When polar orthorhombic (Pca21) Hf0.5Zr0.5O2 with Ca on 6.25% of the cation sites and Ta on 12.5% of the cation sites (stress-free, one quasi-random Hf13Zr13Ta4Ca2O64 cell, single domain, axis 1 the long one and 3 along the polarization as counted from fluorite) is calculated with DFT (LDA) (remark: not checked against measurements), the piezoelectric tensor component e33 is -1.76 C m⁻², the piezoelectric tensor component e31 is -1.32 C m⁻², the piezoelectric tensor component e32 is -1.53 C m⁻², the piezoelectric tensor component e15 is -0.10 C m⁻² and the piezoelectric tensor component e24 is 0.83 C m⁻².
We ran hybrid DFT (HSE06) on polar o-Hf0.5Zr0.5O2 co-doped with cation-site Al (6.25%) and anion-site H (3.12%) (unstressed, one Hf15Zr15Al2O62H2 special quasi-random structure, single-domain, long axis labelled 1, positive 3 along the polarization relative to the fluorite parent phase) (remark: not checked against measurements) and found that its piezoelectric tensor component e33 is -1.40 C m⁻², its piezoelectric tensor component e31 is -1.88 C m⁻², its piezoelectric tensor component e32 is -1.43 C m⁻², its piezoelectric tensor component e15 is -0.34 C m⁻² and its piezoelectric tensor component e24 is 0.69 C m⁻².